Formula & Symmetry & System & Theory & Result \\
\hline
Al₂Ga₃PAs₄ & R3m & uniaxial strain ∥ [112̄0]: -2.4%, transverse dimensions constant & PET-OMat-S+D3(BJ) (machine-learned potential) & lowest ω_opt(Γ) (< 0 if imaginary) 42.36 cm^-1 \\
Ga₂PdLaSi & Imm2 & - & DFT (PBEsol) & D(E) averaged from about 0.2 eV below to about 0.2 eV above E_F 0.257 states/eV per atom; shear modulus (VRH average) 47.99 GPa; Young's modulus (Voigt–Reuss–Hill average) 125.1 GPa; ν_VRH 0.303; polycrystalline longitudinal elastic wave velocity v_l 4.787 km/s; isotropic aggregate V_S 2.543 km/s \\